First-principles data

| compound | space group | system | theory | remark | result |
|---|---|---|---|---|---|
| gas-phase dissociative ionization e⁻ + GeMe2(iPr) → GeMe2⁺ + iPr + 2 e⁻ | - | - | r2SCAN-D4//ωB97X-D3(BJ) | not checked against measurements | thermodynamic threshold energy at 0 K 9.44 eV |
| the gas-phase reaction Co(EtCp)2 + H2O → Co(EtCp)(OH) + EtCpH | - | - | transition-state theory on r2SCAN-D4//PBE0-D3(BJ) | not checked against measurements; the saddle lies below the separated products; a ground state's spin is unsure; the products need a change of spin; the barrier from the reactants' complex may be much higher | log10 of the pseudo-first-order rate constant in s⁻¹ at 100 Pa of co-reactant and 200 °C -7.9; log10 of the pseudo-first-order rate constant in s⁻¹ at 100 Pa of co-reactant and 300 °C -6.1; log10 of the pseudo-first-order rate constant in s⁻¹ at 100 Pa of co-reactant and 400 °C -4.8 |
| an O vacancy near the interface of amorphous SiO2 on amorphous InGaZnO4 | - | 3.3 Å into the amorphous InGaZnO4 from interface 1, at a site bonded to 1 Ga + 1 In + 2 Zn | HISS | one site in one model; includes a wider rearrangement of the stack; not converged with the cell's size; a lower structure may be missing; the same calculation in HSE06 missed its lab check | defect effective U parameter centered on charge state +1 -0.62 eV |
| CCHCHCHC* dissociation to CCHCHCC* + H* on the Al3Sc(111) surface exposing both Al and Sc | - | - | harmonic transition-state theory on optB88-vdW//rev-vdW-DF2 | the same calculation in rev-vdW-DF2 missed its lab check on barriers; a much lower path may exist | log10 of the forward rate coefficient in s⁻¹ at 200 °C 1.2; log10 of the forward rate coefficient in s⁻¹ at 300 °C 3.3; log10 of the forward rate coefficient in s⁻¹ at 400 °C 4.8; base-10 logarithm of the per-site reverse rate constant in s⁻¹ at 300 °C and unit coverages 5.2 |
| gaseous TiF2Cl | - | name: chlorodifluorotitanium | ωB97M-V//ωB97X-D3(BJ) | - | weight of Ti-centered 3d orbitals in the vertical-ionization hole orbital 76 %; weight of Ti-centered 4s orbitals in the vertical-ionization hole orbital 13 %; share of the vertical-ionization hole orbital not accounted for by the isolated atoms' occupied shells 6 %; root-mean-square (RMS) radius of the orbital from which the electron is removed in vertical ionization 1.1 angstrom |
| pyrrole adsorbed on bare NiAl(110) | - | undissociated, 1.08 molecules/nm² | r2SCAN+rVV10 | - | q_ads (Bader, net) 0.05 e; ΔΦ_ads -0.66 eV |
| otherwise H-terminated Si(001)-(2×1) | - | reaction GeH4(g) → GeH3* + H* (dissociative adsorption; GeH3 goes to the Ge atom and H to the Si atom) at the two atoms of one dimer (bare Si and bare Ge), 2.36 nm² supercell | ωB97M-V//r2SCAN+rVV10 | r2SCAN+rVV10 missed its lab check on barriers | surface reaction barrier from the adsorbed reactant, E_act 0.51 eV; transition-state energy relative to the separated reactants 0.07 eV; reverse activation energy 2.45 eV |
| polar orthorhombic (Pca21) HfO2 with Al on 6.25% of the cation sites, Ce on 3.12% of the cation sites and compensating vacancies on 1.56% of the O sites | - | stress-free, one quasi-random Hf29Al2CeO63 cell | r2SCAN+rVV10 | not checked against measurements | direction-averaged optical permittivity 4.74 |
| ZrO2 | Pca21 | Ca on Zr's site | r2SCAN with HSE06 band edges + a polaron self-interaction correction | a charge may not be stable; the host's gap may be too narrow; the carriers probably lie mostly on the host's atoms | acceptor ionization energy (-1/0) 0.98 eV; (-1/0) CTL below the CBM 4.52 eV; (-2/-1) CTL above the VBM 1.02 eV; (-2/-1) CTL below the CBM 4.48 eV |
| HfSiO4 | I41/amd | interstitial F | DD-RSH-CAM | the guest may have taken a host atom's site | nearest-neighbour distance dNN of F (neighbour: Si), charge +3 1.63 angstrom |
| non-crystalline HfO2 with 6.7 surface OH groups per square nanometer | - | reaction [C4H9S]* + HfCl4 → Cl* + [C4H9S]HfCl3 at a full inhibitor layer of butanethiol (bound by BuSH + OH* → C4H9S* + H2O; 3.3 per nm²), less one molecule per cell,, 1.19 nm² surface unit cell, gas-phase pressure of 10 Pa | transition-state theory on rev-vdW-DF2//r2SCAN+rVV10 | not checked against measurements; from a constrained structure, not a true saddle; one patch of a glass that a learned potential made; the constraint may raise the top; with estimated vibrations | log10 of the surface reaction rate constant relative to the adsorbed state, k in s⁻¹, T = 250 °C 5.4 |
| gas-phase reaction Hf(NMe2)3(NC4H8) → Hf(NMe2)3 + NC4H8 | - | NC4H8: pyrrolidino | a collision-limit estimate on r2SCAN-D4//PBE0-D3(BJ) | not checked against measurements | log₁₀ of the upper-bound high-pressure-limit rate coefficient in s⁻¹ at 200 °C -20.1; log₁₀ of the upper-bound high-pressure-limit rate coefficient in s⁻¹ at 300 °C -13.1; log₁₀ of the upper-bound high-pressure-limit rate coefficient in s⁻¹ at 400 °C -8.2 |
| SiH2(OH)-Si(SiH3)2GeH3/F⁻ etch reaction (SiGe cluster model, Si-Si bond breaking, aqueous) | - | 3 additional explicit water molecules, 1 M etchant, associative mechanism | ωB97M-V/C-PCM//B3LYP-D4 | this method missed its lab check | effective activation Gibbs energy at 25 °C (maximum rise above the lowest preceding minimum, reactants included) 31.7 kJ mol⁻¹; base-10 logarithm of the per-bond Eyring rate in s⁻¹ at 25 °C and an etchant concentration of 1 mol L⁻¹ 7.2 |
| non-crystalline TiO2 with 4.1 surface OH groups per square nanometer | - | HfCl4 adsorbed on a full inhibitor layer of pyridine (bound by pyridine + H* → C5H6N*; 1.4 per nm²), 1.46 nm² surface unit cell, gas-phase pressure of 10 Pa | transition-state theory on r2SCAN+rVV10 | not checked against measurements; one patch of a glass that a learned potential made; the reference layer relaxed to a lower form; with estimated vibrations | log10 θeq of the intact molecule at 250 °C, neglecting reactions 0.0 |
| gas-phase reaction SiH2Br2 + NH3 → SiHBr2(NH2) + H2 | - | - | PBE0-D3(BJ) | - | reaction enthalpy ΔHr at T = 298 K -51.9 kJ mol⁻¹; reaction entropy at 298 K and 1 bar -15 J/(mol K) |
| low-density a-InGaZnO4 (ρ = 5.24 g/cm³) | - | In atom (with a share of the trapped electrons; neighbours O at 2.15, 2.16, 2.21, 2.34 and 2.50 Å; nearest metal In at 3.04 Å; 3.4 Å from the defect) at an O vacancy holding one H (charge -1; as H on metal; the missing O was bonded to 1 In, 1 Ga and 1 Zn; nearest metals Ga at 1.8 Å, Zn at 2.1 Å, In at 2.3 Å, Zn at 2.9 Å and Zn at 3.2 Å) | r2SCAN ΔSCF | not checked against measurements; a learned potential made the glass; it may ionize in a larger cell; metals trap two of the electrons, and in HSE06 such forms are almost never as stable as charge +1; without the cell's charged background, about 0.2 eV higher per unit of positive charge | XPS chemical shift ΔEb of the In 3d level relative to its mean in the defect-free film -0.51 eV |
| reaction Ir(cod)(Cp)* → Ir(cyclo[CCHCHCHCH])(cod)* + H* on Ir(211) | - | cod: 1,5-cyclooctadiene | rev-vdW-DF2 | this method puts whole depositions too far uphill | surface reaction energy ΔE, each adsorbate in its own cell -3.28 eV |
| the gas-phase reaction PMe2(SiMe3) → PMe2 + SiMe3 | - | - | CCSD(T)//PBE0-D3(BJ) | - | enthalpy of bond dissociation at 298 K 298.6 kJ mol⁻¹ |
| amorphous mixed oxide of indium, gallium and zinc in the atomic proportions 4:1:1 | - | Ga atom (with a share of the trapped electrons; neighbours O at 1.83, 1.87 and 1.93 Å; nearest metal Zn at 2.74 Å; 1.57 Å from the defect) at an O vacancy (charge 0; the missing O was bonded to 1 In, 1 Ga and 2 Zn; nearest metals Ga at 1.6 Å, In at 1.7 Å, Zn at 2.4 Å, Zn at 2.5 Å and Zn at 3.5 Å) | r²SCAN | such values missed their lab check; a learned potential made the glass; the sign means little, as η is near 1 | NQCC C_Q for Ga-71 15.8 MHz; EFG tensor asymmetry 0.94 |
| Ru(0001) with a quarter monolayer of atomic oxygen adsorbed at hcp hollows in a (2×2) arrangement | - | surface Ru atom (bonded to O and 9 Ru, and to Cl of the adsorbate; 1.1 Å below the adsorbate-free surface's top heavy atom; one of 2 alike) beside intact adsorbed HfCl4, adsorbed at a surface density of 0.99 × 10¹⁴ per cm² | r2SCAN+rVV10 | - | interatomic distance between bonded Ru and O atoms 2.01 angstrom; shortest Ru–Ru bond length 2.57 angstrom; longest Ru–Ru bond length 2.86 angstrom; r(Ru_surf–Cl_ads) 2.76 angstrom |
| polar orthorhombic ZrO2 (space group 29) with cation-site Ni at 3.12% and compensating O vacancies on 1.56% of the O sublattice | - | stress-free cell, one SQS of composition Zr31NiO63, uniform +P to -P reversal, polar ↔ spacer layers | GGA-PBEsol | not checked against measurements | ferroelectric switching barrier 47.2 meV per formula unit; energy of the polarization-reversed state with respect to the starting state, for a fixed dopant arrangement 23.9 meV per formula unit; Ps along c (ΔP/2) 49.9 μC/cm² |
| amorphous mixed oxide of indium, gallium and zinc in the atomic proportions 2:1:2 | - | Ga atom (neighbours O at 1.85, 1.86 and 1.87 Å; H at 1.67 Å; nearest metal Zn at 3.08 Å; 1.67 Å from the defect) at an O vacancy holding one H (charge -1; as H on metal; the missing O was bonded to 2 Ga and 1 Zn; nearest metals Zn at 1.7 Å, Ga at 1.8 Å, Ga at 2.6 Å, Zn at 2.9 Å and In at 3.2 Å) | r²SCAN | such values missed their lab check; a learned potential made the glass; it may ionize in a larger cell; metals trap two of the electrons, and in HSE06 such forms are almost never as stable as charge +1; includes a lasting rearrangement of the glass | NQCC C_Q for Ga-71 25.9 MHz; EFG tensor asymmetry 0.58 |
| pre-reaction complex of the gas-phase reaction HfCl4 + SiH(OSiH3)3 → HfHCl3 + SiCl(OSiH3)3 | - | singlet; second reactant: a molecular model of a hydride; surface modeled: silica | PW6B95-D3(BJ)//ωB97X-D3(BJ) | not checked against measurements | 298 K enthalpy referenced to the isolated reactants -55.0 kJ mol⁻¹ |
| amorphous Ta2O5 with 4.7 OH per nm² | - | tricarbonyl(cycloheptatriene)molybdenum adsorbed, 1.27 nm² cell | r2SCAN+rVV10 | one patch of a glass that a learned potential made; the slab has a lower form | change in the cell's dipole moment on adsorption (positive if its positive end points outward) -0.39 e Å; ZPE correction to E_ads 0.05 eV; entropy of adsorption in the harmonic approximation at 250 °C and 1 bar -208 J/(mol K) |
| an extra Rh atom in amorphous W39Si23N38 | - | relaxed from the largest voids, mean over sites | r²SCAN | a learned potential made the glass | Bader charge of Rh at its equilibrium site -0.28 e; Rh Bader volume at the local minimum 17.9 Å³; atomic magnetic moment of Rh at a local energy minimum 0.1 μB; nearest-neighbor distance of Rh in the relaxed structure 2.11 angstrom |
| gas-phase dissociative electron attachment e⁻ + Hf(NMe2)3(OEt) → Hf(NMe2)3⁻ + OEt | - | - | ωB97M-V//ωB97X-D3(BJ) | not checked against measurements; a structure keeps a stray imaginary mode | thermodynamic threshold energy at 0 K 5.18 eV |
| (01-12) face of α-AlF3 after addition of one AlF3 formula unit | - | reaction Al(py)* + pyridine(g) → Al(py)2* (py = pyridine) at the added Al atom (originally bonded to 5 F), 1.92 nm² supercell | r2SCAN+rVV10 | not checked against measurements; a state may be metastable; crowded by its periodic images | energy change on ligand uptake -1.79 eV |
| otherwise H-covered Si(001)-2×1 | - | reaction Si3H8(g) → SiH(SiH3)2* + H* (dissociative adsorption) at the two atoms of one dimer (bare Si and bare Si), 2.36 nm² cell | HSE06-D3(BJ)//r2SCAN+rVV10 | r2SCAN+rVV10 missed its lab check on barriers | surface reaction barrier from the adsorbed reactant, E_act 0.31 eV; transition-state energy relative to the separated reactants -0.58 eV; reverse activation energy 2.33 eV; effective energy barrier (largest climb from any state to any later state on the path) 0.31 eV |
| free pair of neutral zirconium and xenon atoms | - | lowest-lying state found, measured from the free-atom dissociation limit | scalar-relativistic MP2 | not checked against measurements | V(r = 0.35 Å) 8394.1 eV; V(r = 0.4 Å) 5762.5 eV; V(r = 0.45 Å) 4139.6 eV; V(r = 0.5 Å) 3083.9 eV; V(r = 0.6 Å) 1786.5 eV; V(r = 0.7 Å) 1047.4 eV |
| rock-salt MgO with 2 Be for Mg in 16 formula units | - | one quasi-random cell, (111) film clamped to the lattice of TiN, space group P1, pseudocubic axes a ≤ b ≤ c, single domain at 0 K and fixed strain | r2SCAN+rVV10 with PBEsol's Born charges and ε∞ | not checked against measurements; r2SCAN+rVV10 misses the rise in permittivity seen in real (Be,Mg)O films | ΔD/(ε0 ΔE) normal to the film between E = ±1 MV/cm 9.89; field-induced polarization perpendicular to the film at 1 MV/cm 0.79 μC/cm²; stored energy density at an out-of-plane field of 1 MV/cm 0.39 J/cm³ |
| Mn(MeCp)(CO)3 adsorbed on α-cristobalite SiO2(101) with 4.9 single silanols per nm² | - | undissociated, 0.61 molecules/nm² | rev-vdW-DF2//r2SCAN+rVV10 | the same calculation in r2SCAN+rVV10 missed its lab check | adsorption energy (negative if bound) -0.65 eV |
| Ge(001)-(2×1):H (H-capped apart from the reacting sites, first atom dimer-bonded to one Sb) | - | reaction Cl* + H* → HCl(g) (recombinative desorption) at neighbouring atoms of two dimers in one row (Ge-Cl and Ge-H), no H on Sb, 2.56 nm² surface cell | rev-vdW-DF2//r2SCAN+rVV10 | r2SCAN+rVV10 missed its lab check on barriers; no saddle was found | activation energy barrier (Ea) 1.88 eV |